First-principles data

PET-OMat-S (machine-learned potential) run on NaLiSc2S4 in P3m1, pressure: 4 GPa finished: volume per atom = 18.2 Å³/atom
PBE0 run on RbPbIBr2 in Cmc21 finished: calculated energy band gap = 4.22 eV
HSE run on VCoGe in Pnma finished: calculated energy band gap = 0.00 eV
GGA-PBEsol run on ZnAl2O4 in Cmcm finished: heat of formation = -2.57 eV atom⁻¹; vs measured: ZnAl2O4 (cubic, Fd-3m): formation enthalpy -2067 kJ/mol
rVV10 run on CH7In3O in P-1 finished: m_e* = 0.70 m0
PET-MAD-S 1.6 (machine-learned potential) run on TaNb6 in I4/mmm finished: heat of formation = 0.00 eV atom⁻¹
PET-MAD-S 1.6 (machine-learned potential) run on YZn2Al in P63/mmc, keeping the YPd2Al lattice finished: stiffness matrix element C44 = 48.61 GPa, Hill-averaged Poisson ratio = 0.276, v_L (polycrystal) = 4.638 km/s, transverse elastic wave velocity in the polycrystal = 2.581 km/s, elastic Debye temperature θ_D = 322.1 K
r²SCAN run on LaZnSi in P-6m2 finished: heat of formation = -0.72 eV atom⁻¹
r²SCAN run on In8As3Sb5 in C222 finished: volume per atom = 25.8 Å³/atom
RPA@PBEsol run on CoNi in Pm-3m (remark: doubtful: it includes the strain energy of another functional's geometry) finished: heat of formation = 0.11 eV atom⁻¹
r²SCAN run on Al6Si5 in R-3c, at 5 GPa finished: directional harmonic mean hole mass ⟨1/m_h*⟩⁻¹ = 0.358 m0
GGA-PBEsol run on MgCdZnPbS4 in I-4 finished: heat of formation = -0.76 eV atom⁻¹